Calculated properties

| Formula | Symmetry | Functional | Energy separation to the next valence band of the same spin [eV] |
|---|---|---|---|
| LiFeP2O7 | C2 | r2SCAN+U | 0.21 |
| NaLi₂PuBr₈ | P1̄, triclinic | r2SCAN+rVV10 | 0.00 |
| RbCoMnCl₆ | P1, triclinic | r2SCAN+U+rVV10 | 0.22 |
| YPdTeO₆ | P3̄1c, trigonal | DFT-r2SCAN | 1.18 |
| K₃YIr₂O₉ | P6₃/mmc, hexagonal | DFT-r2SCAN | 0.01 |
| WMo₂O₈ | C2/m, monoclinic | r2SCAN+U+rVV10 | 0.35 |
| Tl₂OsI₂Br₄ | C2/m, monoclinic | r2SCAN+rVV10 | 0.34 |
| LiPuO4 | P21/c | DFT-r2SCAN | 0.03 |
| LaCrS₃ | Pnma, orthorhombic | DFT-r2SCAN | 0.12 |
| Rb₃AgNi₂F₉ | C2/m, monoclinic | r2SCAN+U | 0.12 |
| Co₅AlO₈ | R3̄m, rhombohedral | r2SCAN+U | 0.00 |
| BiSc₂RuO₈ | Cmmm, orthorhombic | DFT-r2SCAN | 0.04 |
| CdCoTeO₆ | P3̄1c, trigonal | r2SCAN+U | 0.00 |
| RbGdSeS | R3m, rhombohedral | r2SCAN+rVV10 | 0.01 |
| Rb₃MnGe₂Br₉ | P3̄m1, trigonal | r2SCAN+U+rVV10 | 0.26 |
| Fr2OsBr6 | Fm-3m | r2SCAN+rVV10 | 0.00 |